{"formula": "NiPd6Fe", "sg": "P4/mmm, no. 123", "xc": "PBEsol+DMFT", "largest long-lived d-shell local moment in the paramagnetic state [Bohr magnetons]": 3.018, "instantaneous d-shell moment (maximum over sites) [Bohr magnetons]": 3.127}
{"formula": "TiV3C2N2", "sg": "P-6m2", "xc": "PBEsol+DMFT", "largest long-lived d-shell local moment in the paramagnetic state [Bohr magnetons]": 0.414, "instantaneous d-shell moment (maximum over sites) [Bohr magnetons]": 1.752, "ratio of the quasiparticle effective mass to the band mass": 1.399}
{"formula": "CaCdCu4O6", "sg": "Pmm2", "case": "+1% biaxial strain in the (001) plane", "xc": "PBEsol+DMFT", "largest long-lived d-shell local moment in the paramagnetic state [Bohr magnetons]": 0.837, "instantaneous d-shell moment (maximum over sites) [Bohr magnetons]": 0.936}
{"formula": "BiFeCa2O6", "sg": "C2/m, no. 12", "xc": "PBEsol+DMFT", "remark": "not the ground state", "largest long-lived d-shell local moment in the paramagnetic state [Bohr magnetons]": 4.594, "instantaneous d-shell moment (maximum over sites) [Bohr magnetons]": 4.636}